| crystal | space group | system | functional | remark | result |
|---|---|---|---|---|---|
| diamond cubic elemental silicon | Fd-3m | Sc at an interstitial site, charge +2, spin 1/2, about C3v symmetry, nucleus: Si with 4 Si at 2.34 to 2.48 Å and 1 Sc at 2.83 Å, 2.83 Å from the atom with the most spin, mean of 3 alike | r²SCAN on HSE06 geometries | the isotropic part lacks core polarization | Si-29 contact hyperfine constant -8.77 MHz; axial spin-dipolar term b of the ²⁹Si A-tensor (A∥ = a_iso + 2b) -8.10 MHz |
| the aqueous cleavage of the Si-N bond of Si(NHSiH3)2(OH)-NHSiH3 (a cluster model of silicon nitride) by H2SO4 | - | 3 further explicit waters, etchant at 1 mol/L, its parts already together, associative path | ωB97M-V/SMD//B3LYP-D4 | this method missed its lab check | electronic energy of the reactant complex relative to the isolated reactants -65.5 kJ mol⁻¹; relative electronic energy of TS1 (Si–O bond forming, separated reactants = 0) -58.9 kJ mol⁻¹; electronic energy ΔE of the first intermediate (an adduct) with the separated reactants as zero -74.7 kJ mol⁻¹; electronic energy of the second intermediate (adduct) relative to the isolated reactants -73.8 kJ mol⁻¹; electronic energy of the second transition state (hydrogen transfer) with respect to the isolated reactants -65.5 kJ mol⁻¹; ΔE_elec of the adduct intermediate Int3 vs. separated reactants -98.2 kJ mol⁻¹ |
| diamond-cubic germanium | Fd-3m | As–B complex (As_Ge–B_Ge), ground-state structure at each charge state q | r2SCAN | - | lowest eigenvalue of the elastic dipole tensor in charge state 0 (positive for lattice expansion) -9.6 eV; P2 (q = 0), elastic dipole tensor eigenvalue with P1 ≤ P2 ≤ P3 (positive for expansion) -9.6 eV; maximum eigenvalue of the elastic dipole tensor Pij for q = 0 (positive = expansive) -9.3 eV |
| α-quartz SiO2(0001) with a silanol number of 9.7 OH/nm² (all geminal) | - | etch step (*O)2SiF2 + H2O(g) + H2O(g) → (*O)SiF2(OH) + *OH + H2O(g) (H2O breaking the Si-O back bond, with a second H2O as the proton's relay), cell area 1.44 nm² | RPBE//r²SCAN+rVV10 | not checked against measurements; a better way to the gas may need less | desorption energy of the gas-phase product 0.12 eV |
| amorphous indium zinc oxide with an atomic In:Zn ratio of 1:3 | - | O atom (bonded to 1 In and 3 Zn at 1.94 to 2.24 Å), non-defective cell, melt-quench realization 3 | LAK on r²SCAN geometries | such values missed their lab check; a learned potential made the glass | C_Q(¹⁷O) -1.52 MHz |
| Si-terminated fluorite CoSi2(111) joined to a like-terminated fluorite CoSi2(111) slab through 3.3 × 10¹⁴ atoms cm⁻² of chlorine | - | from bottom to top, no twist between close-packed directions, aligned leads | LAK + Landauer transport | the same calculation in r2SCAN missed its lab check on sharp joins of pure metals; an idealized interface; a lower structure may exist | area-specific resistance 1.31 fΩ m²; ⟨R⟩, average electron reflection probability 51.9 %; Landauer conductance per unit cross-sectional area 0.3952 ×10¹⁵ S/m² |
| the aqueous oxidation of the Si-Ge bond of Si(SiH3)2(OH)-GeH3 (a cluster model of SiGe) by peracetic acid | - | 3 further explicit waters, etchant at 1 mol/L, multistep oxidation | B3LYP-D4/C-PCM | this method missed its lab check; ωB97M-V's barriers for Ge and SiGe are far above those from measured etch rates | free energy rise between the two structures that determine the ωB97M-V barrier (25 °C) 81.7 kJ mol⁻¹ |
| the Σ11 (332)[1-10] symmetric tilt grain boundary in bcc Nb | - | - | r2SCAN | - | nearest-neighbor Nb-Nb distance (shortest) 2.57 Å |
| amorphous In-Ga oxide (In:Ga = 1:1) | - | O atom (bonded to 1 In and 2 Ga; 2.90 Å from the defect) at an O vacancy (charge 0; the missing O was bonded to 1 In and 2 Ga; nearest metals Ga at 1.5 Å, Ga at 1.6 Å, In at 2.3 Å, In at 3.5 Å and Ga at 3.6 Å) | r2SCAN | not checked against measurements; a learned potential made the glass; includes a lasting rearrangement of the glass; with the core hole its sign may differ | O 1s XPS binding energy shift (initial-state approximation) referenced to the mean of all O sites in the defect-free film -0.44 eV; O 1s binding energy shift in the initial-state approximation, relative to the same atom without the defect -0.23 eV |
| pristine MgO (100) facet | - | O atom (in C5H7O2; bonded to C, and to Mg of the surface; accepting an H bond from O; one of 2 alike) of reacted acetylacetone (enol) (split into C5H7O2 (on Mg) and H (on O)), adsorbed at a surface density of 0.71 × 10¹⁴ per cm² | HSE06 ΔSCF on r²SCAN+rVV10 geometries | other products may be lower | oxygen 1s ionisation energy referred to the adsorbate-free surface's vacuum level after calibration against a single measured line 535.35 eV; XPS chemical shift of O 1s from the substrate component 1.66 eV |
| gas-phase dissociative ionization e⁻ + HfF4(NMe3) → HfF4⁺ + NMe3 + 2 e⁻ | - | - | B2GP-PLYP-D3(BJ)//ωB97X-D3(BJ) | not checked against measurements | minimum energy thermochemically required for the reaction at 0 K 15.58 eV |
| zincblende gallium monoarsenide | F-43m | As–N complex (As_Ga–N_As), charge 0, atom: Ga with 1 N at 1.93 Å and 3 As at 2.46 to 2.53 Å, 1.9 Å from the defect | r2SCAN | - | ground-state q_Bader(Ga) 0.94 e; change in Ga Bader charge relative to the perfect crystal 0.27 e |
| aqueous acid–base equilibrium [Al(C2H5O7P2)(H2O)4] ⇌ H⁺ + [Al(C2H5O7P2)(OH)(H2O)3]⁻ | - | ligand, in any protonation state: 1-hydroxyethane-1,1-diphosphonate | ωB97M-V/SMD//B3LYP-D4 with no outer waters and a literature proton hydration energy | this method missed its lab check; the method's mean absolute error on like measurements is 4.1 log units | pKa (25 °C) 3.0; standard Gibbs energy of reaction (ΔrG°) at 25 °C 17.4 kJ mol⁻¹ |
| SiCl2(ads) → SiCl(ads) + Cl(ads) on TiSi2(111) (C54 phase, Si termination, Si precoverage 17.6 nm⁻²) | - | supercell area of 1.36 nm² | harmonic transition-state theory on RPBE//rev-vdW-DF2 | the surface itself rearranges; the layer rearranges into a lower form than its reference; an adsorbed state may be short-lived; the layer has a lower arrangement that the search missed; the search may have missed a lower arrangement of the layer | base-10 logarithm of the per-site reverse rate constant in s⁻¹ at 300 °C and unit coverages 6.0 |
| electron ionization of gaseous Co(CO)3 with neutral loss of Co(CO)2 to leave CO⁺ and 2 free electrons | - | - | PBE0-D3(BJ)//ωB97X-D3(BJ) | not checked against measurements; the double hybrid and the other functionals disagree | minimum energy thermochemically required for the reaction at 0 K 15.40 eV |
| TiN(100) (clean surface) | - | reaction InCp → C5H4In* + H* (by C-H scission, with the H going to the surface's N; InCp = (cyclopentadienyl)indium), surface cell area 1.16 nm² | optB88-vdW//r²SCAN+rVV10 | not checked against measurements; its electronic state is in doubt | ΔEr for forming the adsorbed products from the non-interacting reactants 0.33 eV |
| monoclinic hafnium(IV) oxide | P21/c | Re substitutional on Hf, N↑ − N↓ equivalent to 2 μB at q = +1 and 3 μB at q = 0 | r2SCAN | this method missed its lab check | (+1/0) thermodynamic transition level above the valence band edge 2.39 eV; (+1/0) thermodynamic transition level below the conduction band edge 2.19 eV |
| water interstitial (H2O or 2 OH) in amorphous In-Ga-Zn oxide of atomic ratio In:Ga:Zn = 10:1:1 | - | at a site beside a void where it rests at charge 0 as two hydroxyls, with O bonded to Zn at 2.11 Å, In at 2.16 Å, In at 2.26 Å, and O bonded to Zn at 2.10 Å, In at 2.14 Å, In at 2.39 Å, Fermi level at the conduction band minimum, against water vapour | DD-PBE0 | a learned potential made the glass; not checked against measurements, and a related check on crystals missed; without dispersion; one site in one model | E_form, charge state 0 -0.98 eV |
| adsorbate-free Al (111) facet | - | C atom (bonded to H and 2 C) of intact adsorbed acetylacetone (enol), adsorbed at a surface density of 0.91 × 10¹⁴ per cm² | r²SCAN+rVV10 | - | bonded C–H distance 1.08 Å; lower end of the C–C bond-length range 1.35 Å; longest C–C bond 1.48 Å; height relative to the topmost heavy atom of the surface before adsorption 3.1 Å |
| single Pb atom on free-standing graphene with a C monovacancy whose 3 edge atoms are substituted by N | - | at the top of the penetration barrier | r²SCAN+rVV10 | - | E_def of the sheet 7.38 eV |
| reaction Ni(tmeda)(C2H5)Cl* → Ni(tmeda)Cl* + C2H5* on Al/Ni-terminated NiAl(110) | - | tmeda: tetramethylethylenediamine | harmonic transition-state theory on rev-vdW-DF2 | this method missed its lab check on barriers | log10 kf(200 °C) in s⁻¹ 3.7; log10 kf(300 °C) in s⁻¹ 5.3; log10 kf(400 °C) in s⁻¹ 6.4; base-10 logarithm of the per-site reverse rate constant in s⁻¹ at 300 °C and unit coverages -2.6 |
| gas-phase reaction SiMe(OMe)3 + NH3 → Si(NH2)(OMe)3 + CH4 | - | - | transition-state theory on CCSD(T)//PBE0-D3(BJ) | not checked against measurements; the barrier from the reactants' complex may be much higher | log10 of the reaction frequency per molecule (s⁻¹) in 100 Pa of co-reactant at 200 °C -22.3; log10 of the reaction frequency per molecule (s⁻¹) in 100 Pa of co-reactant at 300 °C -18.1; log10 of the reaction frequency per molecule (s⁻¹) in 100 Pa of co-reactant at 400 °C -15.1 |
| O vacancy near the interface, SiO2 on Si3N4 | - | a-SiO2 side, 0.4 Å from interface 1, site with 2 Si nearest neighbors | r2SCAN | one site in one model; not converged with the cell's size; the same calculation in HSE06 missed its lab check | disproportionation energy U_eff for 2 D^q → D^(q+1) + D^(q−1), q = +1 -0.50 eV |
| wurtzite ZnO with Sn on 4.17% of the cation sites and compensating vacancies on 4.17% of the cation sites | - | stress-free, one quasi-random Zn44Sn2O48 cell | r²SCAN+rVV10 | - | effective coordination number around Zn 4.0; mean bond distance of Zn to its bonded neighbours 1.965 Å; effective coordination number around Sn 4.6; mean bond distance of Sn to its bonded neighbours 2.023 Å; effective coordination number around O 3.8; mean bond distance of O to its bonded neighbours 1.969 Å |